Calculated properties

A complex of F at an interstitial site and a Ga-on-Si substitution in zinc-blende Si0.5Ge0.5 (an ordered alloy) was studied in DFT-r2SCAN (remark: Ga_Si–F_i can rearrange into a lower defect; F_i can rearrange into a lower defect), where its pairing energy for Ga(Si) (q = -1) + F(i) (q = -1) ⇌ (Ga(Si)–F(i)) (q = -2) (positive means attraction) equals -0.34 eV.

H at an interstitial site in BaWTeO5F2 [No. 14] was studied in DFT-HSE06, where its trap level Et − Ev (+1/0) equals 3.51 eV, its donor ionization energy (+1/0) equals 1.02 eV, its acceptor ionization energy (0/-1) equals 4.17 eV and its trap depth Ec − Et (0/-1) equals 0.36 eV.

Within DFT-r2SCAN, the (2 1 0) facet of SnB4S7 [No. 31] (top layer S, then BS and S) is found to have a surface formation energy of 0.3 J/m^2.

Within r2SCAN+rVV10 with HSE06 band edges, a C-on-O substitution in LiTlHPO3 [No. 5] (site 4c at 0.14 0.19 0.27, in equilibrium with the phases into which the crystal would decompose) is found to have a defect formation energy of the +4 charge state for EF at the valence band edge of 2.32 eV, a defect formation energy of the +3 charge state for EF at the valence band edge of 2.19 eV, a defect formation energy of the +2 charge state for EF at the valence band edge of 2.88 eV, a defect formation energy of the +1 charge state for EF at the valence band edge of 4.30 eV, a defect formation energy of the 0 charge state for EF at the valence band edge of 6.29 eV and a defect formation energy of the -1 charge state for EF at the valence band edge of 8.56 eV.